Zr5TiSn2 (Pm); BEEF-vdW; formation energy: -0.3 eV/atom
Ge$_2$Mg$_4$N$_8$SiSn (C2); MACE-MPA-0 (machine-learned potential); formation energy: -0.7 eV/atom
Mg$_3$S$_2$Se (Pm); HSE06; formation energy: -1.5 eV/atom
S$_3$Se$_4$TeTi$_2$Zr$_2$ (Pm); LDA (remark: doubtful: it includes the strain energy of another functional's geometry); formation energy: -1.4 eV/atom
Ni$_2$PtW (I$\bar{4}$m2); PBEsol; formation energy: -0.2 eV/atom
Ir$_3$Mg$_2$Zn$_3$ (Amm2); r²SCAN+SOC (remark: doubtful: it includes the strain energy of another functional's geometry); formation energy: -0.3 eV/atom
Cs4Ca2Cl4I3Br (Amm2); revTPSS (remark: doubtful: it includes the strain energy of another functional's geometry); formation energy: -2.1 eV/atom
Pt12Si3Ge (P-42m); PBEsol; formation energy: -0.5 eV/atom
MnNi$_2$Re$_5$Si$_8$Y$_4$ (I$\bar{4}$2m); PBEsol; formation energy: -0.6 eV/atom
MoPt$_3$ (P6$_3$/mmc); HSE06 (remark: doubtful: it includes the strain energy of another functional's geometry); formation energy: -0.3 eV/atom
Ag₂HgSiOSe₃ (#8); SevenNet-0 (machine-learned potential); formation energy: -0.5 eV/atom
Pt$_2$RuSc$_3$ (P$\bar{3}$m1); r²SCAN+SOC (remark: doubtful: it includes the strain energy of another functional's geometry); formation energy: -1.1 eV/atom
Ti2Mo5CrN8 (P3m1); AM05 (remark: doubtful: it includes the strain energy of another functional's geometry); formation energy: -1.0 eV/atom
LaTe$_3$Zr (C2/m); N12 (remark: doubtful: it includes the strain energy of another functional's geometry); formation energy: -1.1 eV/atom
LaMgPd$_2$Zn (I$\bar{4}$m2); HSE06 (remark: doubtful: it includes the strain energy of another functional's geometry); formation energy: -0.8 eV/atom
Pt$_2$S$_3$Se (C2/m), free-standing 2D crystal, 1-layer; r²SCAN+D3(BJ); formation energy: -0.4 eV/atom
alpha-zinc orthovanadate; vdW-DF-cx (remark: doubtful: it includes the strain energy of another functional's geometry); formation energy: -2.3 eV/atom
OSSi$_2$Sr$_6$ (C2/m); LDA (remark: doubtful: it includes the strain energy of another functional's geometry); formation energy: -1.3 eV/atom
GeScTe$_4$ (Cmc2$_1$), free-standing 2D crystal, 1-layer; SOGGA (remark: doubtful: it includes the strain energy of another functional's geometry); formation energy: -0.4 eV/atom
Rh2Al5 (P63/mmc); PBEsol; formation energy: -0.7 eV/atom
trivanadium tetrasulfide (V$_3$S$_4$) (P6$_3$/m); PBEsol; formation energy: -1.1 eV/atom
AlNaO$_6$TaTi (R3); r2SCAN (remark: doubtful: it includes the strain energy of another functional's geometry); formation energy: -2.9 eV/atom
Pt$_5$Sn (Cmmm); PET-OMAD-S (machine-learned potential); formation energy: -0.2 eV/atom
Ni$_8$Sb (I4/mmm); GAM (remark: doubtful: it includes the strain energy of another functional's geometry); formation energy: -0.1 eV/atom
Ag$_3$Ba$_2$Ge$_2$In$_2$Li (Pmm2); PET-OMat-S (machine-learned potential); formation energy: -0.3 eV/atom
Zr3Fe2Au (P4/mmm); PBEsol; formation energy: -0.3 eV/atom
Mg4La4N4S3O (Cm); vdW-DF2 (remark: doubtful: it includes the strain energy of another functional's geometry); formation energy: -1.6 eV/atom
BiInS$_2$ (C2/m); r2SCAN; formation energy: -0.6 eV/atom
IrPtSi$_2$Y (P4/nmm); optB88-vdW (remark: doubtful: it includes the strain energy of another functional's geometry); formation energy: -1.0 eV/atom
Ge$_2$Se$_6$Sn (C2/c); r2SCAN; formation energy: -0.3 eV/atom
Al$_2$CNb$_3$ (P4$_1$32); r2SCAN; formation energy: -0.6 eV/atom
Ba$_2$Bi$_2$SSr$_2$ (I4/mmm); PET-OMat-S (machine-learned potential); formation energy: -1.2 eV/atom